Computed values

1. protonolysis reaction In(CH<sub>3</sub>)<sub>3</sub> + CH<sub>3</sub>C(O)OH → In(CH<sub>3</sub>C(O)O)(CH<sub>3</sub>)<sub>2</sub> + CH<sub>4</sub> in the gas phase: ωB97X-D3(BJ) r(In–C) of the reacting bond in the first reactant 2.15 Å, BO_Mayer(In–C) of the reacting bond in reactant 1 1.03, Hirshfeld atomic charge on indium in reactant 1 0.60 e, second reactant's reacting H–O bond length 0.97 Å, Mayer bond order of the reacting H-O bond in the second reactant 0.95
2. transition state of the gas-phase protolysis InCp + CH3SH → In(CH3S) + CpH, singlet path: ωB97X-D3(BJ) In-C distance (breaking bond) 2.92 Å, Mayer bond order of the scissile indium–carbon bond 0.54, H-S distance (breaking bond) 1.58 Å, Mayer bond order of the scissile hydrogen–sulfur bond 0.54, r_In–S (forming bond) 2.62 Å, Mayer bond order (MBO) of the In–S bond being formed 0.61